First-principles data

With transition-state theory on r2SCAN+rVV10 (no better than guessing on published processes), we obtain for the initial uptake of TiBr4 with no inhibitor on bare Cu(111) against SiOCH (modelled by methylated amorphous SiO2 with 2.8 Si-CH3 and 1.4 OH per nm²) (precursor at 10 Pa) (remark: this method missed its lab check on sticking probabilities; first steps on ideal surfaces, not a film's selectivity; one patch of a glass that a learned potential made; the limits are for a further step that takes 1 s or no time; the slab may have a lower form; this approach missed its lab check on selectivity; uptake on Cu(111) is rough) a lower limit of log10 of the uptake-rate ratio Cu(111)/SiOCH at 400 °C of 1.8, a lower limit of log10 of the uptake-rate ratio Cu(111)/SiOCH at 550 °C of -0.7, an upper end of the range of log10(rate on Cu(111) / rate on SiOCH) for uptake at 400 °C of 4.1 and an upper end of the range of log10(rate on Cu(111) / rate on SiOCH) for uptake at 550 °C of 4.1.